DFT results

[r²SCAN] ZrAlB4 [P6/mmm]: ε_2^inter(3 eV) = 14, ε_2^inter(5 eV) = 9.7
[r²SCAN+rVV10] CuSb2 [P-3m1]: electric field gradient V_zz at Cu = 0.78 ×10²¹ V/m², electric field gradient asymmetry η at the copper nucleus = 0.00, magnitude of the Cu quadrupole coupling constant = 4.14 MHz, highest zero-field quadrupole resonance frequency of the Cu nuclei = 2.07 MHz, electric field gradient V_zz at Sb = 11.6 ×10²¹ V/m², electric field gradient asymmetry η at the antimony nucleus = 0.00